DFT results

At the DFT-r2SCAN level, a LiTl2CoF6(111) slab (Fm-3m) shows a surface energy of 0.22 J/m2.
According to DFT-r2SCAN, the (0001) surface of Sc6Sn2O (P-3m1) has a surface energy of 1.11 J/m2.
According to DFT-r2SCAN, an Ir2InP(101) slab (Pmmn) has a surface energy of 1.21 J/m2.
According to DFT-r2SCAN, a CrV3N4(11-20) slab (P-6m2) (no spin) has a surface energy of 3.31 J/m2.